First-principles data

Formula, Symmetry, Case, Functional, Result
Mn₃Ru₃Sn₂, "P4mm, no. 99", -, GGA-PBEsol, volume 14.4 Å³ per atom
Li₂MgZrO₄, "I4̄m2, no. 119", under uniaxial strain of +0.8% in the [001] direction, GGA-PBEsol, lowest optical phonon at the zone centre (negative if imaginary) -83.36 cm⁻¹; mean electronic relative permittivity 4.029; long-wavelength refractive index (mean over directions) 2.007; birefringence (extraordinary less ordinary index) 0.032
Sn₃PtS₇Se, "R3m, no. 160", under uniaxial strain of +1% in the [0001] direction, PW91, hole mass (harmonic mean over directions) 0.940 m_e
CdHgSeTe, "P3m1, no. 156", -, GGA-PBEsol, volume 31.5 Å³ per atom